DFT results

| compound | system | method | remark | polymorph energy of the bulk from which the slab was cut, measured from the monoclinic (P21/c) bulk [meV per cation] |
|---|---|---|---|---|
| slab model of the orthorhombic Pca21 HfO₂ (001) surface (free-standing, 6 cation layers) | polar axis c, with 1 H2O taken up on each face per 26 Å² cell, faces named by its polarization as cut | PBEsol on r2SCAN+rVV10 geometries | not checked against measurements | 60.0 |
| slab model of the orthorhombic Pca21 ZrO₂ (111) surface (free-standing, 5 cation layers) | polar axis c, with 1 H2O taken up on each face per 46 Å² cell | PBEsol on r2SCAN+rVV10 geometries | not checked against measurements | 52.3 |